cubic Cu (#225), Cl_Cu-H_i pair, 108-site supercell, 4.03 Å apart, sharing 1 host neighbour, H beside 6 Cu by r²SCAN → change in total relaxation volume on association of the two defects 0.1 Å³, maximum displacement d$_{max}$ of the host atoms 0.11 Å, partial charge on chlorine from Bader analysis -0.61 e, minimum Cl-Cu distance 2.53 Å, displacement of Cl from the ideal lattice site 0.12 Å, partial charge on hydrogen from Bader analysis -0.28 e